Calculated properties

Task: estimate the CCSD(T)//ωB97X-D3(BJ) result for the gas-phase dissociative ionization e⁻ + CrF5 → CrF4 + F⁺ + 2 e⁻ (remark: not checked against measurements; some of this molecule's thresholds have a large triples correction).
Answer: thermochemical onset at 0 K 18.68 eV

Task: estimate the CCSD(T)//ωB97X-D3(BJ) result for the gas-phase EI fragmentation TiF4(C2H4) + e⁻ → [TiF3(C2H4)]⁺ + F + 2e⁻ (remark: not checked against measurements; some of this molecule's thresholds have a large triples correction).
Answer: thermochemical onset at 0 K 13.15 eV

Task: estimate the ωB97M-V//ωB97X-D3(BJ) result for the gas-phase ion-pair formation e⁻ + MnCp(CO)2(N2) → MnCp(CO)2⁻ + N2⁺ + e⁻ (remark: not checked against measurements; the double hybrid and the other functionals disagree).
Answer: thermochemical onset at 0 K 15.54 eV

Task: estimate the ωB97M-V//ωB97X-D3(BJ) result for the gas-phase ion-pair formation e⁻ + LaH(OEt)2 → LaH(OEt)⁺ + OEt⁻ + e⁻ (remark: not checked against measurements).
Answer: thermochemical onset at 0 K 8.27 eV

Task: estimate the r2SCAN-D4//ωB97X-D3(BJ) result for the gas-phase dissociative electron attachment e⁻ + P(NH2)(NHtBu)2 → P(NHtBu)2⁻ + NH2 (remark: not checked against measurements).
Answer: thermochemical onset at 0 K 2.62 eV

Q: What does r2SCAN-D4//ωB97X-D3(BJ) give for the gas-phase dissociative electron attachment e⁻ + W(CO)5(NCMe) → W(CO)4(NCMe)⁻ + CO (NCMe: acetonitrile) (remark: not checked against measurements)?
A: The thermochemical onset at 0 K is 0.21 eV.

Q: What does PBE0-D3(BJ)//ωB97X-D3(BJ) give for the gas-phase dissociative electron attachment e⁻ + Mg(SiMe3)Cl → Mg(SiMe3)⁻ + Cl (remark: not checked against measurements)?
A: The thermochemical onset at 0 K is 3.89 eV.

Task: estimate the ωB97M-V//ωB97X-D3(BJ) result for the gas-phase dissociative electron attachment e⁻ + AsMe2(NiPr2) → AsMe(NiPr2)⁻ + CH3 (remark: not checked against measurements).
Answer: thermochemical onset at 0 K 1.85 eV

Task: estimate the r2SCAN-D4//ωB97X-D3(BJ) result for the gas-phase dissociative ionization e⁻ + TePh2 → TePh + Ph⁺ + 2 e⁻ (remark: not checked against measurements).
Answer: thermochemical onset at 0 K 10.70 eV

Task: estimate the r2SCAN-D4//ωB97X-D3(BJ) result for the gas-phase dissociative electron attachment e⁻ + Zr(tBu)(OMe)3 → Zr(OMe)3 + tBu⁻ (remark: not checked against measurements).
Answer: thermochemical onset at 0 K 2.56 eV

Task: estimate the CCSD(T)//ωB97X-D3(BJ) result for the gas-phase dissociative electron attachment e⁻ + Ta(vinyl)Cl4 → Ta(vinyl)Cl3⁻ (rearranged) + Cl (remark: not checked against measurements).
Answer: thermochemical onset at 0 K 1.35 eV

Q: What does ωB97M-V//ωB97X-D3(BJ) give for the gas-phase dissociative ionization e⁻ + Sb(NEtMe)2(OH) → Sb(NEtMe)(OH)⁺ + NEtMe + 2 e⁻ (remark: not checked against measurements)?
A: The thermochemical onset at 0 K is 8.71 eV.

Task: estimate the PBE0-D3(BJ)//ωB97X-D3(BJ) result for the gas-phase dissociative electron attachment e⁻ + RhCp(CO)(NCMe) → RhCp(NCMe)⁻ + CO (NCMe: acetonitrile) (remark: not checked against measurements).
Answer: thermochemical onset at 0 K 0.74 eV

Task: estimate the PBE0-D3(BJ)//ωB97X-D3(BJ) result for the gas-phase dissociative electron attachment e⁻ + W(O)Et4 → WEt4⁻ (rearranged) + O (remark: not checked against measurements).
Answer: thermochemical onset at 0 K 6.33 eV

Q: What does B2GP-PLYP-D3(BJ)//ωB97X-D3(BJ) give for the gas-phase dissociative electron attachment e⁻ + Cr(C2H4)(CO)5 → Cr(C2H4)(CO)4⁻ + CO (remark: not checked against measurements; spin-contaminated)?
A: The thermochemical onset at 0 K is 0.42 eV.

Q: What does r2SCAN-D4//ωB97X-D3(BJ) give for the gas-phase dissociative electron attachment e⁻ + Hf(SiH3)(NMe2)3 → Hf(NMe2)3 + SiH3⁻ (remark: not checked against measurements)?
A: The thermochemical onset at 0 K is 1.67 eV.

Q: What does PBE0-D3(BJ)//ωB97X-D3(BJ) give for the gas-phase dissociative ionization NbCl5(thf) + e⁻ → NbCl4(thf) + Cl⁺ + 2 e⁻ (thf: tetrahydrofuran) (remark: not checked against measurements)?
A: The thermochemical onset at 0 K is 15.85 eV.

Task: estimate the CCSD(T)//ωB97X-D3(BJ) result for the gas-phase ion-pair formation e⁻ + Cu(OtBu) → Cu⁻ + OtBu⁺ (rearranged) + e⁻ (remark: not checked against measurements).
Answer: thermochemical onset at 0 K 7.63 eV

Task: estimate the PBE0-D3(BJ)//ωB97X-D3(BJ) result for the gas-phase dissociative ionization e⁻ + TeH(NMe2) → TeH + NMe2⁺ (rearranged) + 2 e⁻ (remark: not checked against measurements).
Answer: thermochemical onset at 0 K 7.47 eV

Task: estimate the r2SCAN-D4//ωB97X-D3(BJ) result for the gas-phase dissociative ionization e⁻ + ScH(NMe2)2 → Sc(NMe2)2⁺ + H + 2 e⁻ (remark: not checked against measurements).
Answer: thermochemical onset at 0 K 8.31 eV

Task: estimate the CCSD(T)//ωB97X-D3(BJ) result for the gas-phase dissociative ionization e⁻ + B(CH2SiMe3)Cl2 → B(CH2SiMe3)Cl⁺ + Cl + 2 e⁻ (remark: not checked against measurements).
Answer: thermochemical onset at 0 K 11.30 eV

Task: estimate the B2GP-PLYP-D3(BJ)//ωB97X-D3(BJ) result for the gas-phase ion-pair formation e⁻ + SiCl3(iPr-amd) → SiCl2(iPr-amd)⁺ + Cl⁻ + e⁻ (iPr-amd: N,N'-diisopropylacetamidinato) (remark: not checked against measurements).
Answer: thermochemical onset at 0 K 5.49 eV

Task: estimate the r2SCAN-D4//ωB97X-D3(BJ) result for the gas-phase dissociative ionization e⁻ + SeCl(OSiMe3) → SeCl + OSiMe3⁺ (rearranged) + 2 e⁻ (remark: not checked against measurements).
Answer: thermochemical onset at 0 K 8.84 eV

Q: What does B2GP-PLYP-D3(BJ)//ωB97X-D3(BJ) give for gas-phase DEA of PdH(hfac) releasing the hfac⁻ anion and neutral PdH (hfac: hexafluoroacetylacetonato) (remark: not checked against measurements)?
A: The thermochemical onset at 0 K is -1.11 eV.